DFT results

Crystal, Space group, Functional, Formation energy [eV atom⁻¹]
MoNO2F5, P1, r²SCAN+rVV10, -1.96
Mg2SrSi2O7, Cmcm, r2SCAN meta-GGA, -3.13
ZrO, Pm-3m, r2SCAN meta-GGA, -2.67
Cu2MgS3, Cc, r2SCAN meta-GGA, -0.65
Sb3Te4, R-3m, vdW-DF-cx, -0.06
SiOS, I-43m, r2SCAN meta-GGA, -1.81
CrMnSi4, F222, r2SCAN meta-GGA, -0.13
MoNbLi2O6, R3, r2SCAN meta-GGA, -2.46
TeO, P4_2/mmc, r2SCAN meta-GGA, -0.20
VNbTiB6, P-6m2, r2SCAN meta-GGA, -0.87
Hf4ScC5, I4/m, r2SCAN meta-GGA, -0.96
Nb2MgN3, P6_3/mcm, DFT (PBEsol), -1.34
HfTeS, C2/m, r²SCAN+rVV10, -1.38
Pd6Ti3CaSr2Sb6, P-3m1, r2SCAN meta-GGA, -0.82
FeNi6Zn, P4/mmm, r2SCAN meta-GGA, -0.12
HfZr5C6, C2/m, r2SCAN meta-GGA, -1.01